Simulation summary

Within DFT (LDA), TiNbGeC in P63mc is found to have an enthalpy of formation of -0.76 eV atom⁻¹. Within r2SCAN+SOC, Cs4TlCl5 in I4 (+2.4% uniaxial strain along [100], other dimensions held) is found to have an energy relative to the unstrained structure of 2.004 meV per atom and a longitudinal stress in uniaxial tension (+) or compression (−) of 0.624 GPa. Within DFT (r2SCAN), Al2GeS in I-42d, No. 122 (-0.5% equibiaxial strain in (110)) is found to have an energy relative to the unstrained structure of 0.514 meV per atom and an avg. in-plane stress (+ = tension) of -0.756 GPa. LaAuSe2 in Pnnm, No. 58 (at the lattice parameters of LaAuS2) was studied in GW (G₀W₀@r2SCAN), where its calculated band-gap energy equals 1.81 eV. Within DFT (r2SCAN), Mo2Cu in I4/mmm, No. 139 is found to have an intrinsic resistivity at 300 K of 55.1 uOhm cm. Pd2AgSn in P4/mmm, No. 123 (at the lattice parameters of Au2AgSn) was studied in WC, where its DOS within ~0.2 eV of EF equals 0.420 states/eV per atom. GaAlB2P4 in Amm2, No. 38 was studied in OFR2, where its average volume per atom equals 15.7 Å³ per atom. TaCo in Pm-3m (on the lattice of VCo) was studied in DFT (r2SCAN) (remark: without LO-TO splitting), where its highest-frequency Γ mode without LO–TO splitting equals 268 cm^-1.